First-principles data

When the reaction CHNH2* → NH2* + CH* on Al/Ir-terminated IrAl(110) is calculated with rev-vdW-DF2 (remark: this method missed its lab check), the energy barrier for the surface reaction from the adsorbed initial state is 1.14 eV.